ZnPd$_6$ [R-3m]
functional: r2SCAN
4d orbital population per Pd atom (occupied states): 9.4
centre of gravity of the occupied Pd 4d states with respect to the Fermi energy: -2.40 eV
3d orbital population per Zn atom (occupied states): 10
centre of gravity of the occupied Zn 3d states with respect to the Fermi energy: -6.86 eV

FrCm(SeO$_4$)$_2$ [P-3]
functional: r2SCAN
magnitude of the Cm spin magnetic moment with spin-orbit coupling: 6.23 Bohr magnetons

Zr3NiIrPdAl3 [P-6]
functional: r2SCAN
4d orbital population per Pd atom (occupied states): 9.2
centre of gravity of the occupied Pd 4d states with respect to the Fermi energy: -3.88 eV
3p orbital population per Al atom (occupied states): 2.4
centre of gravity of the occupied Al 3p states with respect to the Fermi energy: -2.94 eV

Ag$_2$SrGeSe$_4$ [Pmn2$_1$]
functional: r2SCAN+rVV10
mean Bader effective charge Q$_B$ of Ag: 0.30 e
mean Bader effective charge Q$_B$ of Sr: 1.57 e
mean Bader effective charge Q$_B$ of Ge: 1.07 e
mean Bader effective charge Q$_B$ of Se: -0.81 e

KRbGeS$_3$ [C2/m]
functional: r2SCAN+rVV10
4p orbital population per Rb atom (occupied states): 6.0
occupied Rb 4p band center relative to the valence band maximum: -9.82 eV
3p orbital population per K atom (occupied states): 6.0
occupied K 3p band center relative to the valence band maximum: -12.64 eV
4s orbital population per Ge atom (occupied states): 1.2
occupied Ge 4s band center relative to the valence band maximum: -9.53 eV

Ba7Ge3N2 [Cmmm]
functional: r2SCAN
atomic volume: 32 Å3/atom

Pd2ZrAl [P63/mmc]
functional: r2SCAN
ε$_2$ at 3 eV excluding the intraband (Drude) term: 14
ε$_2$ at 5 eV excluding the intraband (Drude) term: 8.4

GaPtNb [P6$_3$/mmc]
functional: r2SCAN
E$_f$: -0.6 eV/atom

La6Ag2Au [P-3m1]
functional: r2SCAN
5d orbital population per Au atom (occupied states): 9.6
centre of gravity of the occupied Au 5d states with respect to the Fermi energy: -4.69 eV

Sc$_4$PN$_2$ [Cmcm]
functional: r2SCAN
Sc 3d PDOS at E$_F$ (states/eV/Sc atom): 0.62
P 3p PDOS at E$_F$ (states/eV/P atom): 0.036
N 2p PDOS at E$_F$ (states/eV/N atom): 0.049

Sr2CaAg3 [P-3m1]
functional: r2SCAN
resistivity–mean free path product along the worst axis: 13.2 ×10⁻¹⁶ Ω m²

Cu$_4$Rh$_2$La$_3$ [C2/m]
functional: r2SCAN
plasma energy: 3.06 eV
RMS Fermi velocity: 4.06 ×10⁵ m/s
λ × ρ$_0$: 22.3 ×10⁻¹⁶ Ω m²
minimum plasma energy ħω_p: 2.50 eV
maximum plasma frequency: 3.45 eV
product of resistivity and electron mean free path along the most favourable axis: 17.4 ×10⁻¹⁶ Ω m²

RhGdSr$_3$O$_6$ [R-3c]
functional: r2SCAN
shear modulus: 63.7 GPa
modulus of elasticity: 162 GPa
Poisson ratio (ν): 0.27
D$_{calc}$: 6.51 g/cc
hydrostatic bulk modulus: 115 GPa
elastic anisotropy index Aᵁ: 0.33

Y3Ta2N6 [I4/mmm]
functional: r2SCAN
DOS(E$_F$): 0.11 per eV per atom

Pa$_2$K$_2$Se$_5$ [Cmce]
functional: r2SCAN+rVV10
3p orbital population per K atom (occupied states): 6.0
occupied K 3p band center relative to the valence band maximum: -14.82 eV
6d orbital population per Pa atom (occupied states): 2.5
5f orbital population per Pa atom (occupied states): 1.8
occupied Pa 5f band center relative to the valence band maximum: -1.61 eV
4p orbital population per Se atom (occupied states): 4.5

BiSrSe$_3$ [C2/m]
functional: r2SCAN+rVV10
Se–Se nearest-neighbor distance: 2.44 Å
NN Bi–Se separation: 2.67 Å
NN Sr–Se separation: 3.08 Å